First-principles data

Formula; System; Theory; Remark; Long-range diffusion barrier relative to the most stable site, q = +2 [eV]
oxygen vacancy in low-density amorphous InGaZnO₄ (5.24 g/cm³); realization no. 8 of the 168-atom cell; HSE06; "a learned potential made the glass; not checked against measurements"; 1.72